Computed values

Pt-Tl compound PtTl [P6$_3$/mmc], face: (0 0 1); RPBE (remark: on (0001)); RPBE potential of zero charge U$_{PZC}$: -0.72 V; areal double-layer capacitance C$_{dl}$ from DFT-RPBE: 15.3 μF/cm²